* ordered Mg₀.₅Zn₀.₅Se (P4/mmm, tetragonal), (110) slab, 10.9 Å film: GGA-PBEsol (remark: doubtful: the k-mesh, or the interpolation on it, may be too coarse) E_vac − E_F 5.2 eV
* TiHf₂C₂O (I4/mmm, tetragonal), (110) slab, 9.1 Å film: GGA-PBEsol E_vac − E_F 3.3 eV
* ordered NbAs₀.₅P₀.₅ (Imm2, orthorhombic), (010) slab, 5.1 Å film: GGA-PBE E_vac − E_F 4.4 eV
* ZrTiSi2 (P21/m), (100) surface, 5.1 Å film: GGA-PBEsol E_vac − E_F 3.8 eV